{"compound": "Co1 Ir2 Nb1", "space_group": "Amm2, no. 38", "method": "DFT-r2SCAN", "states at the Fermi level [per eV per atom]": 0.41}
{"compound": "Ce1 La2 Pt3 Sn3", "space_group": "Amm2, no. 38", "method": "DFT-r2SCAN", "states at the Fermi level per eV per atom of its element (Sn 5p)": 0.14}
{"compound": "Mg2In5Bi5", "space_group": "C2/m", "method": "r²SCAN+rVV10", "volume [Å³/atom]": 29.7}
{"compound": "In2 Mn1 Rh3", "space_group": "P-3m1, no. 164", "method": "DFT-r2SCAN", "net magnetic moment [μB/atom]": 0.79}